Crystal & Space group & Method & Result \\
\hline
InHCl₄ & C2/c, #15 & r2SCAN+rVV10 & hole density of states mass 10 m_e; effective density of valence states at 300 K 8.1e+20 per cm³; distance to the next valence band 0.00 eV \\
Fe₄Rh₂Ir₃ & C2/m, #12 & r²SCAN & states at the Fermi level per eV per atom of its element (Fe 3d) 0.43; states at the Fermi level per eV per atom of its element (Rh 4d) 0.61; states at the Fermi level per eV per atom of its element (Ir 5d) 0.64 \\
Sc2Pt2Si & C2/c & r²SCAN & interband ε2 (0.5 eV) 77; interband ε2 (0.75 eV) 58; interband ε2 (1 eV) 35; interband ε2 (1.25 eV) 28; interband ε2 (1.5 eV) 21; interband ε2 (2 eV) 17 \\
Ti8Si2C3N3 & P-3m1 & r²SCAN & reflectance (450 nm) 47 %; reflectance (550 nm) 57 %; reflectance (633 nm) 62 %; reflectance (650 nm) 61 % \\
ScPdCuAu & F-43m, #216 & r²SCAN & states at the Fermi level 0.47 per eV per atom \\
C₄H₁₆ClI₅N₈S₄ & P2₁/c, #14 & r2SCAN+rVV10 & mean Bader basin volume (C) 6.4 Å³; mean Bader basin volume (H) 3.0 Å³; mean Bader basin volume (N) 16.9 Å³; mean Bader basin volume (S) 25.0 Å³; mean Bader basin volume (I) 51.0 Å³; mean Bader basin volume (Cl) 31.8 Å³ \\
Zr₄SbAsP₂ & P-6m2, #187 & r²SCAN & states at the Fermi level 0.25 per eV per atom \\
EuSnP & P4/nmm, #129 & r2SCAN+rVV10 & unscreened plasma energy of free electrons 4.04 eV; least unscreened plasma energy over polarisations 2.27 eV; lowest plasmon 13.41 eV; sunlight absorbed by an opaque piece 49 %; daylight through a 10 nm film 44 %; width of hyperbolic range 0.24 eV \\
NaYbMo₂O₈ & I-4, #82 & r²SCAN & nearest neighbours (Mo–O) 1.78 Å; nearest neighbours (Yb–O) 2.34 Å; nearest neighbours (Na–O) 2.44 Å \\
SrNiBN & P4/nmm, #129 & r²SCAN & colour CIELAB (L*) 70; colour CIELAB (a*) 0.00; colour CIELAB (b*) 7; colour CIELAB (C*) 7 \\
Sr₂Pt₃ & Immm, #71 & r²SCAN & volume 23.1 Å³/atom \\
SmScSe₃ & Cmcm, #63 & r²SCAN & volume 24.2 Å³/atom \\